DFT results

TASK run on BCl (space group P4₂/nmc, tetragonal), at 1 GPa finished: theoretical lowest direct bandgap = 3.982 eV
HSE run on TaRhSn (space group F4̄3m, cubic), +4.5% biaxial strain in the (001) plane, other dimensions held finished: theoretical lowest direct bandgap = 1.725 eV
DD-r2SCANH+SOC run on RbCa2Cl5 (space group Immm), +2.4% shear strain between [010] and [100] finished: theoretical lowest direct bandgap = 8.067 eV
HSE12 run on ordered Sn₀.₇₅Ge₀.₂₅S₀.₅Se₁.₅ (space group P3m1, trigonal) finished: theoretical lowest direct bandgap = 1.272 eV
HSE run on PtZnF₆ (space group R3̄, rhombohedral) finished: theoretical lowest direct bandgap = 4.364 eV
evGW0@PBEsol run on MgCd5S3Se3 (space group P3m1) finished: theoretical lowest direct bandgap = 1.870 eV
GW (G0W0@PBEsol) run on Rb₂SeBr₄ (space group I4/mmm, tetragonal) finished: theoretical lowest direct bandgap = 4.087 eV
HSE run on SrN₆ (space group Fddd, orthorhombic) finished: theoretical lowest direct bandgap = 5.003 eV